DFT results

1. Zr2GeSeS4 (No. 62): the study of doping limits (r2SCAN+rVV10, against HSE06's band edges) p-type Fermi level limit above Ev -0.41 eV, depth of the n-type pinning level below the bottom of the conduction band -0.01 eV
2. KBaZnAlTe4 (No. 23): r2SCAN+rVV10 average surface energy γ_avg of the Wulff particle 0.43 J m⁻², percentage area of the main crystallographic form in the equilibrium habit 45 %, equilibrium crystal shape (ECS) flatness 1.03, degree of elongation of the equilibrium particle shape 1.15, Wulff shape sphericity Ψ 0.96, formation energy ΔEf for a 5 nm crystallite -0.997 eV/atom
3. GaAlSe3 (No. 36): r2SCAN+rVV10 modulus of elasticity in shear 21 GPa, Young modulus 54 GPa
4. Hf4Zr16O37S (No. 1): r2SCAN atomic volume 12.4 Å³ per atom
5. CsAlTe2 (C2/c): r2SCAN+rVV10 heat of formation -1.01 eV/atom
6. akimotoite (MgSiO3) (R-3), (0001) surface: r2SCAN specific surface energy 1.22 J m⁻²
7. Bi2MgCdZnI12 (No. 149): HSE06 computed minimum direct band gap 3.25 eV
8. Be2InPN4 (I-42m), (112) surface: r2SCAN+rVV10 (remark: may be polar) specific surface energy 2.51 J m⁻²
9. Cs2CaCl4(010) slab (No. 62): r2SCAN specific surface energy 0.11 J m⁻²
10. Pb3TaF11 (No. 69): HSE06 computed energy gap 5.45 eV
11. Ba2AcZr3AsO8 (No. 99): r2SCAN atomic volume 16.8 Å³ per atom
12. Ba4Sr5Cd3Mo4O24 (No. 2): r2SCAN volumetric mass density 6.04 g/cc, decomposition energy (negative if stable) 15 meV/atom, crystal binding energy relative to isolated atoms 5.36 eV/atom
13. ZrTi3Si2 (Fmm2): r2SCAN bulk modulus B 141 GPa
14. Tb6Zr6N11 (Cm): r2SCAN volumetric mass density 8.58 g/cc, decomposition energy (negative if stable) 15 meV/atom, D(EF) 0.26 per eV per atom
15. ScAl3C3 (No. 194): r2SCANh total magnetic moment per atom 0.00 μB/atom
16. HfSiTe (P4/nmm): r2SCAN total magnetic moment per atom 0.00 μB/atom
17. Na2TiAs2 (No. 72): PBEsol heat of formation -0.52 eV/atom
18. wolframite-type ZnWO4: r2SCAN volumetric mass density 7.91 g/cc, decomposition energy (negative if stable) -54 meV/atom, crystal binding energy relative to isolated atoms 5.61 eV/atom; vs experimental value: density 7.87 g/cm³
19. BaAgAl3(110) slab (No. 107): r2SCAN workfunction 3.52 eV
20. Hf9N10H2 (P-3m1): r2SCAN specific surface energy of the easiest face in its most favourable termination 0.10 J m⁻², work function Φ for the most stable facet and termination 2.06 eV
21. alpha-Zr(10-10) slab: r2SCAN specific surface energy 1.82 J m⁻²; vs experimental value: Zr (α (hcp), P63/mmc): mean surface energy 1.9 J/m²
22. Mg6Hf13N19 (R-3): r2SCAN heat of formation -1.75 eV/atom
23. Ru2ZnSi (No. 225): r2SCAN atomic volume 12.7 Å³ per atom
24. Be2InAsTe2 (No. 36): r2SCAN+rVV10 bulk modulus B 59 GPa
25. Tl2CdZnF6 (No. 13): r2SCAN+rVV10 volumetric mass density 7.36 g/cc, decomposition energy (negative if stable) 77 meV/atom, crystal binding energy relative to isolated atoms 3.53 eV/atom
26. Hf6Ge7Se7 (No. 12): r2SCAN+rVV10 average surface energy γ_avg of the Wulff particle 0.72 J m⁻², percentage area of the main crystallographic form in the equilibrium habit 60 %, equilibrium crystal shape (ECS) flatness 2.96, degree of elongation of the equilibrium particle shape 1.03, Wulff shape sphericity Ψ 0.74, formation energy ΔEf for a 5 nm crystallite -0.841 eV/atom
27. half-Heusler HfPtGe (No. 216), H(i): r2SCAN total magnetic moment of the cell with one extra H atom relative to the pristine cell 0.00 Bohr magnetons
28. Zn15Sn(CN2)16(010) slab (No. 5): r2SCAN specific surface energy 0.51 J m⁻²
29. Ba2NiPtO6 (No. 11): r2SCAN atomic volume 14.4 Å³ per atom
30. TiAs2(101) slab (No. 140): r2SCAN workfunction 4.85 eV
31. Mg2NiN2(0001) slab (No. 166): r2SCAN+rVV10 specific surface energy 1.12 J m⁻²
32. Ni3AuN(310) slab (No. 221): r2SCAN workfunction 4.79 eV